Calculated properties

Within r²SCAN with half a core hole, an O atom (neighbours Zn at 2.04 Å (which has 4 O), In at 2.08 Å (5 O), Zn at 2.09 Å (4 O), In at 2.11 Å (5 O); 2.75 Å from the defect) at an O vacancy (charge 0; the missing O was bonded to 2 In and 1 Zn; nearest metals Zn at 1.7 Å, In at 1.8 Å, In at 2.2 Å, Zn at 2.7 Å and Zn at 3.1 Å) in InGaZnO4 (amorphous) (1 eV broadening, energy scale calibrated to ZnO's measured peak) (remark: such values missed their lab check; a learned potential made the glass) is found to have a photon energy at which the O K-edge absorption cross section first reaches 0.25 Mb of 530.97 eV, an intensity-weighted mean energy of the O K-edge absorption (528–548 eV) of 538.69 eV, an O K-edge NEXAFS peak position (1st of 3) of 532.0 eV, a position of the 2nd of 3 oxygen K-edge absorption peaks of 535.5 eV and an O K-edge absorption peak energy (3rd of 3 peaks) of 538.1 eV.